DFT results

r²SCAN+rVV10 run on orthorhombic Cd2GeAs4 (101) on top of cubic Si (100), fit 2 finished: work of interfacial separation = 1.11 J/m^2, minimum distance across the interface d_min = 2.40 Å, potential step due to the interface dipole = -0.358 eV
r²SCAN+rVV10 run on rhombohedral NaTmS2 (10-14) on top of cubic GaAs (100) finished: work of interfacial separation = 0.840 J/m^2, minimum distance across the interface d_min = 2.49 Å, potential step due to the interface dipole = -1.22 eV
r²SCAN+rVV10 run on tetragonal Sn (100) on top of cubic ScPd3 (111) finished: work of interfacial separation = 2.37 J/m^2, minimum distance across the interface d_min = 2.58 Å, contact potential across the interface = -0.327 eV
r²SCAN+rVV10 run on tetragonal MnIr (101) on top of hexagonal Ti2AlC (0001) finished: work of interfacial separation = 5.27 J/m^2, minimum distance across the interface d_min = 2.52 Å
r²SCAN+rVV10 run on Nb (110)/TiAl-ended Ti3AlN (001) interface finished: work of separation (WoS) = 3.41 J/m^2, metal–substrate work of adhesion W_a (not exceeding 2σ_metal) = 3.41 J/m^2, contact angle (CA) = 67.8 °, separation between the metal and substrate slabs = 2.35 Å
r²SCAN+rVV10 run on P63/mmc La(0001) on P63/mmc SrIn2P2(0001) (remark: this method failed a lab check: work of separation) finished: work of interfacial separation = 2.35 J/m^2
r²SCAN+rVV10 run on cubic CdS (110) on top of orthorhombic Pb2OClF (010), fit 3 finished: work of interfacial separation = 0.476 J/m^2, minimum distance across the interface d_min = 2.64 Å, potential step due to the interface dipole = 0.677 eV
r²SCAN+rVV10 run on hexagonal TaB2 (10-11) on top of orthorhombic YF3 (010) (remark: this method failed a lab check: work of separation) finished: work of interfacial separation = 0.620 J/m^2
r²SCAN+rVV10 run on Cmcm MgTi2O5(001) on C2/c SnNb2O6(100) finished: work of interfacial separation = 0.607 J/m^2, minimum distance across the interface d_min = 2.10 Å, potential step due to the interface dipole = -0.537 eV
r²SCAN+rVV10 run on tetragonal RuIn3 (101) on top of cubic Ge (110) finished: work of interfacial separation = 2.09 J/m^2, minimum distance across the interface d_min = 2.51 Å, potential step due to the interface dipole = -0.271 eV
r²SCAN+rVV10 run on antiperovskite Ti3AlC (100) on top of NiAs-type RhTe (10-10) finished: work of interfacial separation = 2.65 J/m^2, minimum distance across the interface d_min = 2.43 Å, contact potential across the interface = -0.963 eV
r²SCAN+rVV10 run on tetragonal Ba3In2O6 (001) on top of tetragonal AlInP2 (100) [zincblende (110)], fit 3 finished: work of interfacial separation = 0.994 J/m^2, minimum distance across the interface d_min = 1.79 Å, potential step due to the interface dipole = -2.85 eV
r²SCAN+rVV10 run on cubic ZrC (100) on top of α-V3S (110) finished: work of interfacial separation = 2.62 J/m^2, minimum distance across the interface d_min = 1.96 Å, contact potential across the interface = 0.586 eV
r²SCAN+rVV10 run on rhombohedral MoS2 (0001) on top of monoclinic Ta2O5 (100) finished: work of interfacial separation = 0.391 J/m^2, minimum distance across the interface d_min = 2.98 Å, potential step due to the interface dipole = -0.216 eV
r²SCAN+rVV10 run on α-W (110) on top of cubic SrPd2 (110) finished: work of interfacial separation = 3.49 J/m^2, minimum distance across the interface d_min = 2.49 Å, contact potential across the interface = 1.09 eV
r²SCAN+rVV10 run on P-3m1 SrMg2Sb2(10-11) on Cmc21 BaZnF4(110) finished: work of interfacial separation = 0.939 J/m^2, minimum distance across the interface d_min = 1.89 Å, potential step due to the interface dipole = 0.0526 eV
r²SCAN+rVV10 run on α-Al (111) on top of rhombohedral Al4C3 (0001) (remark: this method failed a lab check: work of separation) finished: work of interfacial separation = 0.931 J/m^2
r²SCAN+rVV10 run on monoclinic As2Te3 (001) on top of orthorhombic AlInN2 (100) [wurtzite (11-20)] finished: work of interfacial separation = 1.15 J/m^2, minimum distance across the interface d_min = 1.85 Å, potential step due to the interface dipole = 0.176 eV
r²SCAN+rVV10 run on cubic LiCl (100) on top of scheelite CaWO4 (001) finished: work of interfacial separation = 0.772 J/m^2, minimum distance across the interface d_min = 1.96 Å, potential step due to the interface dipole = -0.105 eV
r²SCAN+rVV10 run on bcc Na (100) on top of monoclinic Ni3Sn4 (100), fit 4 finished: work of interfacial separation = 1.47 J/m^2, minimum distance across the interface d_min = 2.89 Å, contact potential across the interface = -1.76 eV
r²SCAN+rVV10 run on rhombohedral CsICl2 (10-11) on top of monoclinic BaBiO3 (111), fit 3 finished: work of interfacial separation = 0.647 J/m^2, minimum distance across the interface d_min = 1.99 Å, potential step due to the interface dipole = 1.32 eV
r²SCAN+rVV10 run on I41/amd Sn(110) on P6/mmm YCo5(11-21) finished: work of interfacial separation = 2.76 J/m^2, minimum distance across the interface d_min = 2.65 Å, contact potential across the interface = 0.463 eV
r²SCAN+rVV10 run on trigonal Co2AlSi2 (0001) on top of hexagonal MnAs (10-11), fit 2 finished: work of interfacial separation = 2.16 J/m^2, minimum distance across the interface d_min = 2.41 Å, contact potential across the interface = 1.35 eV
r²SCAN+rVV10 run on cubic ZrO2 (110) on top of orthorhombic Zn2SnO4 (100) [spinel (110)], fit 2 finished: work of interfacial separation = 2.18 J/m^2, minimum distance across the interface d_min = 1.93 Å, potential step due to the interface dipole = -2.08 eV
r²SCAN+rVV10 run on Na (110)/TiN (110) interface finished: work of separation (WoS) = 1.51 J/m^2, metal–substrate work of adhesion W_a (not exceeding 2σ_metal) = 0.526 J/m^2, contact angle (CA) = 0 °, separation between the metal and substrate slabs = 1.90 Å
r²SCAN+rVV10 run on P42/mnm TiO2(100) on Fm-3m PbTe(100) finished: work of interfacial separation = 0.444 J/m^2, minimum distance across the interface d_min = 2.61 Å, potential step due to the interface dipole = 0.398 eV
r²SCAN+rVV10 run on Fm-3m ScN(100) on P63mc ZnO(10-10) finished: work of interfacial separation = 1.39 J/m^2, minimum distance across the interface d_min = 2.10 Å, potential step due to the interface dipole = -1.10 eV
r²SCAN+rVV10 run on tetragonal Th2N2Te (103) on top of cubic BaSnO3 (110) finished: work of interfacial separation = 1.69 J/m^2, minimum distance across the interface d_min = 2.13 Å, potential step due to the interface dipole = -0.354 eV
r²SCAN+rVV10 run on orthorhombic ZnSiN2 (100) on top of hexagonal ZnO (10-10) finished: work of interfacial separation = 3.26 J/m^2, minimum distance across the interface d_min = 1.71 Å, potential step due to the interface dipole = 0.615 eV
r²SCAN+rVV10 run on D8m V5Si3 (110) on top of cubic ZrRh3 (110) finished: work of interfacial separation = 5.17 J/m^2, minimum distance across the interface d_min = 2.24 Å, contact potential across the interface = 0.380 eV
r²SCAN+rVV10 run on Fm-3m Au(111) on Fm-3m K2O(111) (remark: this method failed a lab check: work of separation) finished: work of interfacial separation = 0.661 J/m^2
r²SCAN+rVV10 run on F-43m ZrCoBi(110) on P21/m HfSe3(001) finished: work of interfacial separation = 1.64 J/m^2, minimum distance across the interface d_min = 2.32 Å, potential step due to the interface dipole = -0.652 eV